First-principles data

SnCl2 (Amm2)
functional: optB86b-vdW
formation energy from the elements: -1.2 eV per atom
experiment: SnCl2 (Pnma): formation enthalpy -1.123 eV/atom (298 K)

Ni(NH3)2Br2 (Imm2)
functional: r2SCAN+rVV10
maximum on-site magnetic moment: 1.44 μ_B
net magnetization: 0.00 T

Zn2BaSb2 (Pnma)
functional: r2SCAN+rVV10
atomic volume: 27 Å³/atom

Cr2Pb3O8 (C2/c)
functional: r2SCAN+U
maximum on-site magnetic moment: 0.79 μ_B
net magnetization: 0.12 T
energy by which FM order is favored over the best competing order: 2 meV per magnetic atom

AgNaF3 (Cc)
functional: r²SCAN
atomic volume: 14 Å³/atom

ScCaCs2I6 (P6_3/mmc)
functional: r2SCAN+rVV10
formation energy from the elements: -1.7 eV per atom

Os2YB2 (Fddd)
functional: r²SCAN
total magnetic moment per atom: 0.0 Bohr magnetons per atom

lithium carbonate (Li2CO3) (P6_3/mcm)
functional: r²SCAN
shear modulus G: 45.9 GPa
Young modulus: 116 GPa

orthorhombic FeLuO3 (Pnma), compare: mixture
functional: PBE against the same mixture
ΔE_PBE vs. competing-phase mixture: 30 meV/atom

AuPO3 (R32)
functional: GGA-PBE
computed smallest direct gap: 3.10 eV

FeCsO2 (Pca2_1), transition: Néel
functional: r2SCAN+U fit to orders
mean-field T_N from exchange constants fitted to magnetic orderings: 1364 K
Weiss constant from a fit to ordered spin states: -1472 K
magnon band width W_mag (fit to spin configurations): 140 meV
magnon velocity v_m by energy-mapping analysis: 44.6 km/s

Ti2Sr5O9 (I4/mmm)
functional: r²SCAN
computed band gap: 2.4 eV

Li2MnSiO4 (Cmc21)
functional: r2SCAN+U
ρ_calc: 3.15 g/cm3

Sr2RuCu3As4 (C222)
functional: r²SCAN
remark: the magnetic order is undecided
total magnetic moment per atom: 0.0 Bohr magnetons per atom

MgIn2Se4 (R-3m)
functional: HSE06
computed smallest direct gap: 1.29 eV

AcMn2GeN (Cmcm)
functional: r²SCAN
total magnetic moment per atom: 0.0 Bohr magnetons per atom